Calculated properties

* Si(100)-(2×1):H with one H bonded to each Si of every dimer, band of the bend of SiH bonded to three Si (8 modes per cell) at the reacting site before the step Si-H* + RuCp2 → Si-Ru(C5H5)* + CpH, supercell cross-section 1.2 nm²: PBEsol (remark: not checked against measurements) out-of-plane IR intensity per cell 0.5 km/mol
* a-SiO2 (4.1 OH/nm²), band of the symmetric C-H stretch of CH2 bonded to C and Si (mixed with the symmetric C-H stretch of CH2 bonded to two C; one mode per cell) at the reacting site after the step O-H* + Si(nPr)Cl3 → O-Si(nPr)Cl2* + HCl, supercell cross-section 1.5 nm²: PBEsol (remark: not checked against measurements; one small patch, and a learned potential made the glass; the product may have lower forms; rough, from few k-points) integrated IR absorption intensity per cell, summed over both in-plane polarisations 2.9 km/mol